Crystal & Symmetry & System & Functional & Result & measured \\
\hline
MgZnO2 & C2/m & at 16 GPa & r²SCAN & lattice constant a 19.17 Å; lattice constant b 2.923 Å; lattice constant c 5.060 Å; density 5.724 g/cm³; mean distance to the nearest neighbour 2.053 Å; shortest distance from Zn to its first shell of neighbours 2.072 Å & - \\
MAX-phase Zr$_2$InN & - & under biaxial strain of +1.6% in the (0001) plane & r²SCAN & lattice constant a 3.346 Å; lattice constant c 14.70 Å; density 7.252 g/cm³; mean distance to the nearest neighbour 2.496 Å; shortest distance from N to its first shell of neighbours 2.287 Å; longest distance from N to its first shell of neighbours 2.287 Å & unstrained Zr2InN (MAX phase, P63/mmc): a = 3.27, c = 14.83 Å; unstrained Zr2InN (P63/mmc): density 7.53 g/cm³ (theoretical density from lattice parameters) \\
TaNbW6 & P4/mmm & +2% biaxial strain in the (001) plane & r²SCAN & lattice constant a 4.617 Å; lattice constant c 6.298 Å; density 17.03 g/cm³; mean distance to the nearest neighbour 2.794 Å; shortest distance from W to its first shell of neighbours 2.793 Å; longest distance from W to its first shell of neighbours 2.795 Å & - \\
strontium dioxide & Pnma, No. 62 & - & PBEsol & lattice constant a 8.201 Å; lattice constant b 4.873 Å; lattice constant c 5.145 Å; density 3.864 g/cm³; mean distance to the nearest neighbour 1.824 Å & SrO2 (I4/mmm): density 4.78 g/cm³ \\